* chalcopyrite magnesium silicon nitride in I4̄2d, temperature: 600 K: r2SCAN phonon thermal conductivity 28 W/(m K), lattice thermal conductivity κ_l in the absence of isotopic disorder 28 W/(m K), lattice thermal conductivity at a crystallite size of 100 nm 18 W/(m K), phonon thermal diffusivity 8.2 mm²/s, C_V per unit volume 3.38 MJ/(m³ K), specific-heat-weighted anharmonic phonon linewidth in percent of frequency 0.85
* scheelite-type rubidium metaperiodate, temperature: 300 K: r2SCAN phonon thermal conductivity 0.92 W/(m K), lattice thermal conductivity κ_l in the absence of isotopic disorder 0.92 W/(m K), lattice thermal conductivity at a crystallite size of 100 nm 0.82 W/(m K), phonon thermal diffusivity 0.54 mm²/s, C_V per unit volume 1.72 MJ/(m³ K), specific-heat-weighted anharmonic phonon linewidth in percent of frequency 5.4
* orthorhombic Ba₂OI₂ in Ibam, temperature: 300 K: r2SCAN+rVV10 κ_L along a 0.68 W/(m K), lattice thermal conductivity along the b axis 0.66 W/(m K), lattice thermal conductivity along the c axis 1.7 W/(m K)
* monoclinic Mg₅ZnO₆ in C2/m, temperature: 300 K: r2SCAN phonon thermal conductivity 18 W/(m K), lattice thermal conductivity κ_l in the absence of isotopic disorder 19 W/(m K), lattice thermal conductivity at a crystallite size of 100 nm 10 W/(m K), phonon thermal diffusivity 5.4 mm²/s, C_V per unit volume 3.35 MJ/(m³ K), specific-heat-weighted anharmonic phonon linewidth in percent of frequency 1.2
* rhombohedral ThNF (thorium nitride fluoride) in R3̄m, temperature: 300 K: r2SCAN phonon thermal conductivity 8.4 W/(m K), lattice thermal conductivity κ_l in the absence of isotopic disorder 8.5 W/(m K), lattice thermal conductivity at a crystallite size of 100 nm 5.3 W/(m K), phonon thermal diffusivity 3.8 mm²/s, C_V per unit volume 2.21 MJ/(m³ K), specific-heat-weighted anharmonic phonon linewidth in percent of frequency 1.6
* monoclinic TaSe₃ (tantalum triselenide) in P2₁/m, temperature: 600 K: r2SCAN+rVV10 (remark: metallic, and in good metals electrons carry most of the heat; the lattice part leaves out scattering by electrons, so may be too high) κ_L along a 1.4 W/(m K), lattice thermal conductivity along the b axis 6.2 W/(m K), lattice thermal conductivity along the c axis 1.4 W/(m K)
* tetragonal SrTa₂O₆ (strontium metatantalate) in P4/mmm, temperature: 600 K: r2SCAN κ_L along a 4.8 W/(m K), lattice thermal conductivity along the b axis 4.8 W/(m K), lattice thermal conductivity along the c axis 3.4 W/(m K)
* rhombohedral AlCrF₆ in R3̄, temperature: 300 K: r2SCAN+U κ_L along a 13 W/(m K), lattice thermal conductivity along the b axis 13 W/(m K), lattice thermal conductivity along the c axis 20 W/(m K)
* trigonal Mg₃BiSb in P3m1, temperature: 300 K: r2SCAN+rVV10 phonon thermal conductivity 1.3 W/(m K), lattice thermal conductivity κ_l in the absence of isotopic disorder 1.3 W/(m K), lattice thermal conductivity at a crystallite size of 100 nm 1.0 W/(m K), phonon thermal diffusivity 0.86 mm²/s, C_V per unit volume 1.47 MJ/(m³ K), specific-heat-weighted anharmonic phonon linewidth in percent of frequency 7.9
* Y2RhSbO7 in Imma, at 300 K: r2SCAN phonon thermal conductivity 8.1 W/(m K), lattice thermal conductivity κ_l in the absence of isotopic disorder 8.1 W/(m K), lattice thermal conductivity at a crystallite size of 100 nm 4.3 W/(m K), phonon thermal diffusivity 3.2 mm²/s, C_V per unit volume 2.57 MJ/(m³ K), specific-heat-weighted anharmonic phonon linewidth in percent of frequency 2.3
* Sr2NdSbO6 in P21/c, at 300 K: r2SCAN κ_L along a 2.6 W/(m K), lattice thermal conductivity along the b axis 2.6 W/(m K), lattice thermal conductivity along the c axis 2.5 W/(m K)
* monoclinic LiNb₃O₈ (lithium triniobate) in Cm, temperature: 300 K: r2SCAN phonon thermal conductivity 3.5 W/(m K), lattice thermal conductivity κ_l in the absence of isotopic disorder 3.5 W/(m K), lattice thermal conductivity at a crystallite size of 100 nm 2.8 W/(m K), phonon thermal diffusivity 1.5 mm²/s, C_V per unit volume 2.35 MJ/(m³ K), specific-heat-weighted anharmonic phonon linewidth in percent of frequency 5.6
* rhombohedral Y₂CSe in R3m, temperature: 300 K: r2SCAN κ_L along a 10 W/(m K), lattice thermal conductivity along the b axis 10 W/(m K), lattice thermal conductivity along the c axis 8.1 W/(m K)
* triclinic FeGeF₆ in P1̄, temperature: 300 K: r2SCAN+U κ_L along a 4.1 W/(m K), lattice thermal conductivity along the b axis 4.1 W/(m K), lattice thermal conductivity along the c axis 4.9 W/(m K)
* orthorhombic Ba₃PtSe₂ in Immm, temperature: 300 K: r2SCAN+rVV10 κ_L along a 3.5 W/(m K), lattice thermal conductivity along the b axis 4.3 W/(m K), lattice thermal conductivity along the c axis 3.3 W/(m K)
* orthorhombic SrTm₂O₄ in Pnma, temperature: 300 K: r2SCAN κ_L along a 4.1 W/(m K), lattice thermal conductivity along the b axis 10 W/(m K), lattice thermal conductivity along the c axis 3.9 W/(m K)